{"compound": "clean NiAl(110) surface", "system": "surface Ni atom (bonded to 6 Al and 4 Ni, and to Ti of the adsorbate; 0.2 Å below the adsorbate-free surface's top heavy atom) beside intact adsorbed TiCl4, adsorbate coverage of 1.08 per nm²", "method": "r2SCAN on r2SCAN+rVV10 geometries", "Bader charge of Ni (ground state) [e]": -2.08, "Bader charge of Ni (with the core hole, counting its charge) [e]": -1.42}